First-principles data

A two-dimensional crystal of monoclinic ordered MoS<sub>1.5</sub>Se<sub>0.5</sub> in P2<sub>1</sub>/m (number of layers: 1) was studied in PET-MAD-S 1.6+D3(BJ) (machine-learned potential), where its cleavage energy E<sub>cl</sub> equals 0.44 J/m^2.